Computed values

compound, system, method, remark, solution energy (taking up bixbyite Y2O3 and H2O and giving off monoclinic HfO2) [eV per Y]
a free-standing (-111) film of 6 cation layers cut from monoclinic (P21/c) Hf0.5Zr0.5O2, "Hf and Zr in alternate planes, bare, doped with 1 Y for Hf and 1 interstitial H per 44 Å² cell, dopants in the middle layers", one-shot HSE06 on r²SCAN+rVV10 orbitals and geometries, not checked against measurements, 0.237